crystal; symmetry; case; functional; average DOS within approximately ±0.2 eV of the Fermi level [states/eV per atom]
AgCu₇; P-6m2; pressurized to 3 GPa; SCAN; 0.300